| crystal | case | method | Hirshfeld charge q(Sc) [e] | Hirshfeld (stockholder) charge of each Cl atom [e] | HPA charge on N(iPr)₂ [e] | Hirshfeld spin population on the Sc atom | Hirshfeld spin population ρ_spin of each Cl | Hirshfeld ligand spin population, NiPr2 |
|---|---|---|---|---|---|---|---|---|
| gaseous ScCl2(NiPr2)⁺ | doublet, cation of: dichloro(diisopropylamido)scandium | ωB97X-D3(BJ) | 0.63 | -0.18 | 0.74 | 0.03 | 0.01 | 0.95 |